According to r2SCAN, Y3GaN (No. 221) has an E_surf for the lowest-energy termination of the most easily formed face of 0.98 J m⁻² and a work function Φ for the most stable facet and termination of 2.89 eV.